Within DFT-PBE, Ru2GeSi (space group P21) (-0.8% uniaxial deformation along [010]) is found to have a strain energy Es of 0.498 meV/atom and an axial stress under uniaxial loading (tensile positive) of -1.298 GPa.
Within GFN1-xTB (tight binding), Ti4C3N (space group R-3m) (-3% biaxial strain in the (0001) plane) is found to have a strain energy Es of 27.29 meV/atom and an average in-plane stress (tensile positive) of -15.88 GPa.
HfZr2NbO8 (space group Pmm2) (+1.6% axial strain along [001] at fixed cross-section) was studied in DFT-PBE, where its strain energy Es equals 1.926 meV/atom and its axial stress under uniaxial loading (tensile positive) equals 3.621 GPa.
Li3NbS4 (space group P-43m) ((001)-plane biaxial strain: +2.25%, cell clamped out of plane) was studied in optB88-vdW, where its strain energy Es equals 2.759 meV/atom and its average in-plane stress (tensile positive) equals 0.702 GPa.
Within optB88-vdW, Mg4STe3 (space group P-4m2) (under biaxial strain of +0.75% in the (001) plane) is found to have a strain energy Es of 0.443 meV/atom and an average in-plane stress (tensile positive) of 0.282 GPa.
Within DFT-PBEsol, LaNiZn2 (space group Cmmm) (+3.6% uniaxial deformation along [010]) (remark: doubtful) is found to have a strain energy Es of 5.252 meV/atom.
CaMgCl4 (space group C2/m) (+1% uniaxial deformation along [010]) was studied in PET-OMAD-S+D3(BJ) (machine-learned potential), where its strain energy Es equals 0.362 meV/atom and its axial stress under uniaxial loading (tensile positive) equals 0.492 GPa.
ZrSnO4 (space group P-3m1) (-0.75% biaxial strain in the (0001) plane) was studied in PBE+D3(BJ), where its strain energy Es equals 2.108 meV/atom and its average in-plane stress (tensile positive) equals -3.025 GPa.
Ti4VCN4 (space group Immm) (under biaxial strain of -1.5% in the (001) plane) was studied in GFN1-xTB (tight binding), where its strain energy Es equals 5.209 meV/atom and its average in-plane stress (tensile positive) equals -6.779 GPa.
BaTaO3 (space group Pm-3m) ((001)-plane biaxial strain: -3%, cell clamped out of plane) was studied in PET-OMat-S (machine-learned potential), where its strain energy Es equals 37.64 meV/atom and its average in-plane stress (tensile positive) equals -15.66 GPa.
Within DFT-PBE, RbAu (space group Pm-3m) ((001)-plane biaxial strain: +2.25%, cell clamped out of plane) is found to have a strain energy Es of 3.000 meV/atom and an average in-plane stress (tensile positive) of 0.590 GPa.
Within PET-MAD-S 1.6 (machine-learned potential), Ir3Ge7 (space group Im-3m) (+1% axial strain along [001] at fixed cross-section) is found to have a strain energy Es of 1.235 meV/atom and an axial stress under uniaxial loading (tensile positive) of 2.270 GPa.
beta-HGaO2 (space group Pmn21) (under biaxial strain of -1% in the (001) plane) was studied in DFT-r2SCAN, where its strain energy Es equals 1.750 meV/atom and its average in-plane stress (tensile positive) equals -3.591 GPa.
Al4PSb3 (space group Pmm2) (+2% biaxial strain in the (001) plane, other dimensions held) was studied in DFT-PBEsol, where its strain energy Es equals 8.485 meV/atom and its average in-plane stress (tensile positive) equals 2.473 GPa.
Within PET-OMAD-S (machine-learned potential), AuSbTe2 (space group R3m) ((11-20)-plane biaxial strain: -4.5%, cell clamped out of plane) is found to have a strain energy Es of 56.45 meV/atom and an average in-plane stress (tensile positive) of -8.708 GPa.
Within PET-OMAD-S (machine-learned potential), Ga3AsSb2 (space group Imm2) (-2.4% uniaxial deformation along [100]) is found to have a strain energy Es of 3.795 meV/atom and an axial stress under uniaxial loading (tensile positive) of -1.965 GPa.
Within PBE+D4, rock-salt MgSe (under biaxial strain of +1.2% in the (111) plane) is found to have a strain energy Es of 2.620 meV/atom and an average in-plane stress (tensile positive) of 1.649 GPa.
Within GFN1-xTB (tight binding), SnSi2Ge3 (space group I-4m2) (under biaxial strain of -0.75% in the (001) plane) is found to have a strain energy Es of 0.862 meV/atom and an average in-plane stress (tensile positive) of -0.755 GPa.
Within DFT-PBEsol, NaNbN2 (space group R-3m) (under biaxial strain of +2% in the (0001) plane) is found to have a strain energy Es of 13.17 meV/atom and an average in-plane stress (tensile positive) of 8.870 GPa.
Within DFT-PBE, ZB GaAs (under biaxial strain of -1% in the (001) plane) is found to have a strain energy Es of 1.650 meV/atom and an average in-plane stress (tensile positive) of -1.098 GPa.
Within PET-OMat-S (machine-learned potential), hexagonal Laves phase ScFe2 (under biaxial strain of -1% in the (0001) plane) is found to have a strain energy Es of 1.532 meV/atom and an average in-plane stress (tensile positive) of -1.782 GPa.
beta-TaNO (space group P21/c) (+1.6% biaxial strain in the (010) plane, other dimensions held) was studied in DFT (LDA), where its strain energy Es equals 10.50 meV/atom and its average in-plane stress (tensile positive) equals 10.19 GPa.
Within PET-OMat-S (machine-learned potential), WMoO6 (space group Amm2) (+3% uniaxial deformation along [010]) is found to have a strain energy Es of 5.553 meV/atom and an axial stress under uniaxial loading (tensile positive) of 3.968 GPa.
Within PET-OMat-S (machine-learned potential), Co2Ni2GeSi3 (space group Pm) (under biaxial strain of -0.5% in the (001) plane) is found to have a strain energy Es of 0.541 meV/atom and an average in-plane stress (tensile positive) of -1.416 GPa.